{"formula": "tetragonal PdZnAl4 intermetallic", "sg": "#141", "xc": "r²SCAN", "CIELAB lightness L*": 71, "CIELAB a*": 3, "CIELAB b*": -17, "CIELAB chroma": 18}
{"formula": "Ca3PtN", "sg": "Pnma", "xc": "r²SCAN", "CIELAB lightness L*": 57, "CIELAB a*": 8, "CIELAB b*": -19, "CIELAB chroma": 20}